We ran r2SCAN on GaPt₂BaGe in P4/nmm, tetragonal and found that its Ge quadrupolar coupling constant CQ (absolute value) is 0.352 MHz and its Ge NQR frequency ν_NQR (highest line) is 0.059 MHz.
When M-erbium tantalate is calculated with r2SCAN, the polaron-renormalized hole effective mass is 7.5 m0.
When GdMoN3 in C2/c is calculated with r2SCAN, the root mean square displacement (RMSD) of N along the crystallographic a axis at 298 K is 0.091 angstrom, the b-axis RMS displacement of N at 298 K is 0.094 angstrom and the u_rms of N along c at 298 K is 0.089 angstrom.
We ran r2SCAN on zinc disulfate in P-1, triclinic (at 300 K) and found that its κL ∥ a (within one 100 nm grain) is 2.0 W/(m K), its b-axis lattice thermal conductivity of a single 100 nm grain is 1.8 W/(m K) and its phonon thermal conductivity in the c direction inside one 100 nm grain is 1.4 W/(m K).
We ran r²SCAN with HSE06 band edges on a S-for-O substitution in Nb₂SrO₄ in Pbcm, orthorhombic (site 4d at 0.49 0.65 0.25, in the growth that favours it most) and found that its E_f(q = 0, EF = E_VBM) is 0.64 eV.
We ran r2SCAN on the 193Ir Mössbauer spectrum of BaIrAgGe in P4/nmm and found that its quadrupole splitting (QS) at the Ir site is 2.67 mm/s, its EFG tensor eigenvalue Vzz for Ir is 17.3 ×10²¹ V/m² and its quadrupole asymmetry parameter for iridium is 0.00.
When antiperovskite Mn3CuN in Pm-3m is calculated with r2SCAN, the volume scaling exponent of the magnetic moment is 0.47.
When an O interstitial in Sc₄Ba₃O₉ in R-3m, rhombohedral (in the growth that favours it most) is calculated with r²SCAN with HSE06 band edges (remark: further charges may be stable), the E_f(q = +2, EF = E_VBM) is 1.17 eV.